First-principles data

1. YScTa2N4O2 (Cm): r2SCANh (remark: doubtful: it includes the strain energy of another functional's geometry) energy of mixing from YTaN2O and ScTaN2O in the Ima2 structure 3.921 meV/atom